Simulation summary

α-Al2O3 [R-3c], C on Al's site next to interstitial O, charge +2, spin 1/2, about C1 symmetry, nucleus: Al with 6 O at 1.79 to 2.10 Å, 1.93 Å from the atom with the most spin | PBEsol on HSE06 geometries (remark: the isotropic part lacks core polarization) | a_iso(²⁷Al) -12.7 MHz | ²⁷Al dipolar hyperfine coupling b (A∥ = a_iso + 2b) 0.73 MHz
overall reaction Rh(CH2CHCH2)3(g) + (27/8) (CH3)3CNH2(g) → Rh(s) + (21/4) CH3CH2CH3(g) + (27/8) CH2CNH(g) | ωB97M-V with measured sublimation enthalpies (remark: this method missed its lab check) | enthalpy change of the reaction at 298 K 1.72 eV
Ag [Fm-3m], Ru_Ag | PBEsol + defect scattering theory (remark: it's magnetic in only some functionals) | dilute-limit defect resistivity per at.% 8.57 μΩ cm per at.%
fcc Ir(111) / L10 TiAl(101) junction, listed from the bottom up, matched at 4:2 surface cells, strained by up to 2.5%, close-packed rows parallel | r²SCAN + Landauer transport (remark: this method missed its lab check on sharp joins of pure metals; an idealized interface; its magnetic state is unsure) | resistance-area product 1.31 fΩ m² | mean probability of electron backscattering into the lower Ir for incidence from that side 74.9 % | mean electron reflection probability, upper TiAl side 46.0 % | Landauer G/A 0.4598 ×10¹⁵ S/m²
gas-phase electron-impact dissociative ionization ClO3F + e⁻ → F⁺ + ClO3 + 2e⁻ | PBE0-D3(BJ)//ωB97X-D3(BJ) (remark: not checked against measurements) | thermodynamic threshold (T = 0 K) 20.08 eV
gaseous SiH2ClI, name: chloroiodosilane | B2GP-PLYP-D3(BJ)//ωB97X-D3(BJ) | first vertical ionization energy 9.92 eV | AIE 9.66 eV
SiH4 on dried a-SiO2, free OH density 1.4 × 10¹⁴ cm⁻², with strained, exposed Si, coverage 0.69 per nm², intact | ωB97M-V//r²SCAN+rVV10 (remark: the same calculation in r2SCAN+rVV10 missed its lab check; one small patch, and a learned potential made the glass; the surface is metastable, as it has a lower form; at best metastable, as a reacted form is lower in r2SCAN+rVV10) | adsorbate binding energy Eb (more negative = stronger binding) -0.31 eV
gaseous FeCp(OH)⁺, cation of: (cyclopentadienyl)(hydroxo)iron | ωB97M-V//ωB97X-D3(BJ) (remark: a ground state's spin is unsure; spin-contaminated) | ground state multiplicity M 4
non-crystalline In–Ga–Zn oxide with [In]:[Ga]:[Zn] = 1:3:6, O atom (neighbours Zn at 1.91 Å (which has 4 O), Zn at 1.96 Å (4 O), Zn at 1.97 Å (4 O), Zn at 2.09 Å (5 O)), defect-free, quenched sample 4, 1 eV broadening, energy scale calibrated to ZnO's measured peak | r²SCAN with a full core hole (remark: such values missed their lab check; a learned potential made the glass) | O K-edge absorption threshold (taken at a cross-section of 0.25 Mb) 532.19 eV | centroid energy of the O K-edge absorption spectrum between 528 and 548 eV 538.48 eV | position of the 1st of 2 absorption peaks at the O K edge 536.2 eV | O K-edge photoabsorption peak location (no. 2 of 2) 541.5 eV
non-crystalline In–Ga–Zn oxide with [In]:[Ga]:[Zn] = 1:3:2, Ga atom (bonded to 4 O; 2.50 Å from the defect) at an O vacancy holding two H (charge +2; as one H on metal and a hydroxyl; the missing O was bonded to 2 In and 1 Ga; nearest metals Ga at 1.9 Å, In at 2.1 Å, In at 2.2 Å, Ga at 3.2 Å and Ga at 3.2 Å) | DFT-r2SCAN (remark: such values missed their lab check; a learned potential made the glass) | ⁷¹Ga quadrupole coupling C_Q (eQV_zz/h) -27.7 MHz | asymmetry parameter of the nuclear quadrupole interaction 0.43
TiSi2 [Fddd], sulfur trapped by the silicon vacancy, S next to 5 Ti and 7 Si, including the vacancy's formation, S taken from S2 gas, removed Si referred to the pure element | RPBE on rescaled r²SCAN geometries (remark: not checked against measurements) | solution energy without ZPE correction -0.41 eV | E_sol incl. r2SCAN ZPE -0.39 eV
gaseous TaCl5(py)⁺, doublet, cation of: pentachloro(pyridine)tantalum | ωB97X-D3(BJ) | zero-point energy correction 2.700 eV
adsorbed layer of C6H6 on Si-terminated Mo3Si(110), 2.03 nm² cell | optB88-vdW//rev-vdW-DF2 (remark: not checked against measurements) | E_ads per adsorbate at 3.4 nm⁻² (average, negative = bound) -0.65 eV
elementary step CCHCO* + * → CHC* + CO* on Ir(111) | r²SCAN+rVV10//rev-vdW-DF2 (remark: not checked against measurements) | surface reaction energy ΔE, each adsorbate in its own cell -0.61 eV
the gas-phase dissociative electron attachment e⁻ + HfCl3(SMe) → HfCl2(SMe) + Cl⁻ | CCSD(T)//ωB97X-D3(BJ) (remark: not checked against measurements) | thermodynamic threshold (T = 0 K) 1.76 eV
an adlayer of atomic Al on Co(0001), 0.85 nm² cell | r²SCAN+rVV10//rev-vdW-DF2 (remark: not checked against measurements; lies above a mixture of thinner and denser layers in rev-vdW-DF2) | ΔEf per adsorbate at 4.7 nm^-2 vs. Al(s), mean -0.39 eV